DFT results

[rev-vdW-DF2//r²SCAN+rVV10] Si(nPr)(OMe)3 adsorbed on bare α-MoO3(010), molecularly adsorbed at 0.77 per nm² (remark: not checked against measurements; at best metastable, as a reacted form is lower in r2SCAN+rVV10): adsorption energy (negative if bound) = -0.43 eV
[HSE06-D3//r²SCAN+rVV10] B(NMe2)3 adsorbed on α-cristobalite SiO2(101) with 4.9 single silanols per nm², molecularly adsorbed at 0.61 per nm² (remark: the same calculation in r2SCAN+rVV10 missed its lab check): adsorption energy (negative if bound) = -0.79 eV
[ωB97M-V//r²SCAN+rVV10] Pt(MeCp)Me3 adsorbed on Ge(100)-(2×1), with one H on each dimer atom, molecularly adsorbed at 0.78 per nm² (remark: not checked against measurements): adsorption energy (negative if bound) = -0.67 eV
[ωB97M-V//r²SCAN+rVV10] GaEt3 adsorbed on Si(111), with one CH3 on each top Si atom, molecularly adsorbed at 0.87 per nm² (remark: not checked against measurements): adsorption energy (negative if bound) = -0.66 eV
[rev-vdW-DF2] MeSH adsorbed on TiN(111), with a full layer of O in the places of the next N, and H on one O in three, coverage 1.08 per nm², intact (remark: not checked against measurements; an idealized termination): adsorption energy (negative if bound) = -0.56 eV
[optB88-vdW//rev-vdW-DF2] C2H4 adsorbed on Ir(111) precovered with 3.9 C per nm², 1.03 nm² cell (remark: the same calculation in rev-vdW-DF2 missed its lab check on clean surfaces; the search may have missed a lower arrangement of the layer): adsorption energy E_ads (negative = bound) = -1.12 eV, adsorption energy relative to that on the clean surface (positive = destabilized) = 0.23 eV
[optB88-vdW//rev-vdW-DF2] adsorbed HCOOH on Ru(10-11) (remark: the same calculation in rev-vdW-DF2 missed its lab check): adsorption energy E_ads (negative = bound) = -1.06 eV, formation energy w.r.t. H2O(g) + CH4(g) + H2(g) = 0.84 eV
[HSE06-D3//r²SCAN+rVV10] N2O adsorbate on a fluorinated m-HfO2(-111) slab, 18.3 F atoms/nm², molecularly adsorbed at 0.76 per nm² (remark: not checked against measurements; the surface is metastable, as it has a lower form): adsorption energy (negative if bound) = -0.31 eV
[RPBE-D3//r²SCAN+rVV10] CHF3 on clean α-Al2O3(0001), molecularly adsorbed at 0.73 per nm² (remark: not checked against measurements): adsorption energy (negative if bound) = -0.61 eV
[r²SCAN+rVV10//rev-vdW-DF2] adsorbed C2H6 on Mo(111) (remark: the same calculation in rev-vdW-DF2 missed its lab check): adsorption energy E_ads (negative = bound) = -0.41 eV, ΔE_form (ref. CH4(g) and H2(g)) = 0.39 eV
[r²SCAN+rVV10] H2S on amorphous Ta2O5 with 4.7 OH/nm², molecularly adsorbed at 0.79 per nm² (remark: not checked against measurements; one small patch, and a learned potential made the glass; the surface is metastable, as it has a lower form): adsorption energy (negative if bound) = -0.61 eV
[RPBE-D3//r²SCAN+rVV10] GaMe3 adsorbed on a free monolayer of WSe2, molecularly adsorbed at 0.66 per nm² (remark: not checked against measurements): adsorption energy (negative if bound) = -0.59 eV